Within HLE17, InO₃Sb [No. 160] is found to have an average electron effective mass of 0.47 m₀.
BaMnSb [No. 129] was studied in HSE06 (remark: not the ground state), where its theoretical E_gap equals 0.00 eV.
Experiment gives CoFe (Pm-3m) a saturation moment per atom of 2.42 μB (ordered alloy). Within r2SCAN, CoFe [R-3m] is found to have a total magnetic moment per atom of 2.41 μB per atom.
Within PBEsol, ordered Mg₀.₂Cd₀.₈S [No. 160] (remark: without LO-TO splitting) is found to have a highest-frequency Γ mode without LO–TO splitting of 364 1/cm.